crystal, symmetry, method, remark, result
cubic CdS(110)/pyrochlore Gd2Ti2O7(110), -, r2SCAN+rVV10 with HSE06 band edges, 4f levels left out, valence band step from the substrate to the film 1.07 eV; conduction band step from the substrate to the film -1.31 eV
Ti3N2, "Immm, no. 71", r2SCAN+rVV10, -, D_calc 5.06 g/cm^3; decomposition energy ΔE_d (compound minus competing phases) 5 meV/atom; cohesive energy 6.60 eV per atom; density of states at the Fermi level 0.46 per eV per atom
cubic CsCl(110)/cubic InP(110), -, r2SCAN+rVV10, -, interfacial work of separation 0.369 J/m2; d_min (film–substrate) 3.08 angstrom; interface dipole potential step ΔV -1.99 eV
rhombohedral CdCl2(0001)/corundum-type Mg4Nb2O9(0001), -, r2SCAN+rVV10 with HSE06 band edges, -, valence band step from the substrate to the film -2.21 eV; conduction band step from the substrate to the film -2.60 eV
cubic CdSe(110)/cubic Cu3TaS4(110), -, r2SCAN+rVV10, -, interfacial work of separation 0.586 J/m2; d_min (film–substrate) 2.31 angstrom; interface dipole potential step ΔV -0.267 eV
Pm-3m KMgF3(110) on Pnma La2TiO5(001), -, r2SCAN+rVV10, -, interfacial work of separation 1.07 J/m2; d_min (film–substrate) 2.04 angstrom; interface dipole potential step ΔV 1.16 eV
R-3m Bi3Se4(0001) on P-3m1 SnS2(0001), -, r2SCAN+rVV10 with HSE06 band edges, this method failed a lab check: a barrier's change between two metals on one substrate, Schottky barrier to the conduction band 0.239 eV; Schottky barrier to the valence band 2.04 eV
PbFCl-type BaHCl(001)/cubic AlAs(110), -, r2SCAN+rVV10, -, interfacial work of separation 0.300 J/m2; d_min (film–substrate) 2.35 angstrom; interface dipole potential step ΔV -0.894 eV
F-43m ZnS(110) on I-42d MgSiAs2(100), -, r2SCAN+rVV10, -, interfacial work of separation 0.568 J/m2; d_min (film–substrate) 2.28 angstrom; interface dipole potential step ΔV -0.0606 eV
hexagonal InN(0001)A/olivine-type Ca2GeO4(101), -, r2SCAN+rVV10 with HSE06 band edges, -, valence band step from the substrate to the film 2.02 eV; conduction band step from the substrate to the film -2.74 eV
cubic NaCl(100)/tetragonal AgAuF4(100), -, r2SCAN+rVV10, -, interfacial work of separation 0.454 J/m2; d_min (film–substrate) 2.36 angstrom; interface dipole potential step ΔV -0.645 eV
cubic KBr(100)/tetragonal HgCdTe2(001) [zincblende (100)], -, r2SCAN+rVV10 with HSE06 band edges, -, valence band step from the substrate to the film -2.16 eV; conduction band step from the substrate to the film 2.92 eV